We ran MACE-MPA-0 (machine-learned potential) on Cd substituting for Ga in Sc3Rh4Ga [R-3m] (1 in 4) and found that its ΔE_sub is 1.14 eV. When iridium on the cobalt site (site 1 of 2) in Co2Ca3O6 [No. 167] (1 in every 8 substituted) is calculated with PBEsol+DMFT, the largest long-lived d-shell local moment in the paramagnetic state is 2.795 Bohr magnetons and the largest instantaneous d-shell moment m_inst is 2.832 Bohr magnetons. We ran GGA-PBEsol on a neutral Al interstitial in Al8PAs5Sb2 [Pm] (48-atom cell, from the pure elements) (remark: doubtful) and found that its defect formation energy is 2.43 eV. We ran HSE06+D3(BJ) on ordered PtS0.25Se1.75 [No. 156] and found that its D(E) averaged from about 0.4 eV below to about 0.4 eV above EF is 0.103 states/eV per atom.